DFT results

1. Cd2ZnO3 (space group Cc): r2SCAN50 calculated minimum direct band gap 4.384 eV
2. Br6 In2 Pb1 (space group R3): vdW-DF-C09 calculated minimum direct band gap 2.143 eV
3. Hf3 Pt1 Se8 (space group P-3m1), (0001)-plane biaxial strain: +0.8%: HSEsol+SOC calculated minimum direct band gap 1.544 eV
4. As3 Cu2 P1 Y2 Zn2 (space group Cm), (001)-plane biaxial strain: +2%: HSE06 calculated minimum direct band gap 0.645 eV, total energy per atom referenced to zero strain 6.698 meV atom⁻¹, mean in-plane normal stress in the tension-positive convention 2.752 GPa
5. Ca1 Cd3 O4 (space group Pmmm): r²SCAN calculated minimum direct band gap 0.854 eV
6. Ge1 Si2 (space group P-3m1), (0001)-plane biaxial strain: +0.5%: r2SCANh calculated minimum direct band gap 1.874 eV
7. K2TeO4 (space group I4/mmm): HSE06 (remark: doubtful: two programs disagree under PBEsol) calculated minimum direct band gap 3.846 eV
8. Sc2GaAlN4 (space group P4/mmm), at 4.5 GPa: HSE12 calculated minimum direct band gap 2.273 eV